Within HSE06+D3(BJ), a neutral Te-on-Pt antisite (site 3 of 3) in TaPt3Se6Te2 (P3m1) (36-atom cell) is found to have a DOS near EF (about ±0.4 eV) of 0.267 states/eV per atom.
MgIrZn2 (I-4m2) was studied in r2SCAN, where its DOS near EF (about ±0.4 eV) equals 0.344 states/eV per atom.
Within r2SCAN+D3(BJ), a neutral Zn-on-La antisite in rhombohedral Ag2LaZn (R-3m) (32-atom cell) is found to have a DOS near EF (about ±0.4 eV) of 0.550 states/eV per atom.
Within LDA, a Pb substitutional on Al (11-fold site) in ε-Al8Fe5 (1 in 16) is found to have a DOS near EF (about ±0.4 eV) of 0.659 states/eV per atom, an electron spin polarization in an energy window around EF of -51.31 %, a total spin moment per cell of 14.12 μB and a maximum site-projected spin moment of 1.885 μB.
monoclinic N2Zr3 (C2/m) was studied in LDA, where its DOS near EF (about ±0.4 eV) equals 0.442 states/eV per atom.
A neutral Pd vacancy in BaPd2Ag4 (I4/mmm) (28-atom cell) was studied in r2SCAN+SOC, where its DOS near EF (about ±0.4 eV) equals 0.304 states/eV per atom.
Bi substituting for Si in Mn3Fe2Si3 (P63/mcm) (8.33% Bi) was studied in WC, where its DOS near EF (about ±0.4 eV) equals 0.753 states/eV per atom, its electron spin polarization in an energy window around EF equals -42.78 %, its total spin moment per cell equals 46.44 μB and its maximum site-projected spin moment equals 3.154 μB.
PtNi12Sb3 (P4/mmm) was studied in optB86b-vdW, where its DOS near EF (about ±0.4 eV) equals 1.171 states/eV per atom.
Se substituting for P (9-fold site) in YbRh6P4 (P3) (1 in 12) was studied in PBEsol, where its DOS near EF (about ±0.4 eV) equals 1.717 states/eV per atom.
tetragonal BiLa6Sn (P4/mmm) was studied in BEEF-vdW, where its DOS near EF (about ±0.4 eV) equals 1.337 states/eV per atom.
Within PBEsol, La substituting for Y (next to 3 As and 3 Bi) in Y6As2SbBi3 (P-1) (1 in 18) is found to have a DOS near EF (about ±0.4 eV) of 0.202 states/eV per atom.
Within r2SCAN, a Cd substitutional on Cu (site 1 of 2) in tetragonal AuCu3 (I4/mmm) (1 in 24) is found to have a DOS near EF (about ±0.4 eV) of 0.284 states/eV per atom.
The neutral Y vacancy in tetragonal YZnZr2 (P4mm) (32-atom cell) was studied in PBEsol, where its DOS near EF (about ±0.4 eV) equals 1.030 states/eV per atom.
Within HSE06, a neutral Pd-on-In antisite in tetragonal In2PdRh (P4/mmm) (32-atom cell) is found to have a DOS near EF (about ±0.4 eV) of 0.324 states/eV per atom.
rhombohedral C5NbTa3V (R3m) was studied in r2SCAN, where its DOS near EF (about ±0.4 eV) equals 0.373 states/eV per atom.
tetragonal B2Ta3 (P4/mbm) was studied in BLYP, where its DOS near EF (about ±0.4 eV) equals 0.294 states/eV per atom.
A neutral Al-on-Ni antisite in tetragonal Al4Cu2Ni (I4/mmm) (28-atom cell) was studied in AM05, where its DOS near EF (about ±0.4 eV) equals 0.265 states/eV per atom.
Cl substituting for N in Sc4NS (C2/m) (1 in 6) was studied in HSE06, where its DOS near EF (about ±0.4 eV) equals 0.503 states/eV per atom.
Within r2SCAN+rVV10, As substituting for Pt in L12 TiPt3 (Pm-3m) (1 in 24) is found to have a DOS near EF (about ±0.4 eV) of 0.787 states/eV per atom.
monoclinic Ba3Ge3PbSn2Sr3 (C2) was studied in r2SCAN+rVV10+SOC, where its DOS near EF (about ±0.4 eV) equals 0.371 states/eV per atom.
Within PBEsol, Pd4Ni2Ge2Si (Amm2) is found to have a DOS near EF (about ±0.4 eV) of 0.279 states/eV per atom.
Within BLYP, a Ga substitutional on Zn in monoclinic ordered CaMg0.5Zn0.5Bi2 (C2) (1 in 4) is found to have a DOS near EF (about ±0.4 eV) of 0.232 states/eV per atom.
Within LDA, a Cl substitutional on O (next to 2 Bi) in tetragonal BaBi4Br2O6 (I4/mmm) (1 in 12) (remark: doubtful) is found to have a DOS near EF (about ±0.4 eV) of 0.086 states/eV per atom.
Within r2SCAN, the neutral Ti vacancy (16-fold site) in rhombohedral Ti4V9 (R-3m) (52-atom cell) is found to have a DOS near EF (about ±0.4 eV) of 1.438 states/eV per atom.
Within PBEsol, a Ti substitutional on Sc (site 2 of 2) in monoclinic AsS5Sc6 (C2/m) (4.17% Ti) is found to have a DOS near EF (about ±0.4 eV) of 0.488 states/eV per atom.
A Mg substitutional on Zr (6-fold site) in AlC2Zr3 MAX phase (P63/mmc) (1 in 24) was studied in r2SCAN+SOC, where its DOS near EF (about ±0.4 eV) equals 0.272 states/eV per atom.
orthorhombic Al4Ba7Ge9 (Fmm2) was studied in HSE06, where its DOS near EF (about ±0.4 eV) equals 0.266 states/eV per atom.
Within PBEsol, rhombohedral FeNi (R3m) is found to have a DOS near EF (about ±0.4 eV) of 1.160 states/eV per atom, an electron spin polarization in an energy window around EF of -30.11 % and a maximum site-projected spin moment of 2.483 μB. In experiments on Fe0.5Ni0.5 (alloy, Fm-3m), the ordered moment is 2.54 μB (single crystal, for Fe, 300 K, disordered, neutron scattering).
Lu substituting for V in B2 VRu (Pm-3m) (6.25% Lu) was studied in r2SCAN, where its DOS near EF (about ±0.4 eV) equals 1.370 states/eV per atom.
tetragonal Mg4Pt5Y (P4/mmm) was studied in vdW-DF2, where its DOS near EF (about ±0.4 eV) equals 0.312 states/eV per atom.
In4BSb5 (Cm) was studied in v2-sregTM, where its DOS near EF (about ±0.4 eV) equals 0.068 states/eV per atom.
Within LDA, a neutral Al-on-Ag antisite in cubic AgAlCaY (F-43m) (32-atom cell) is found to have a DOS near EF (about ±0.4 eV) of 0.577 states/eV per atom.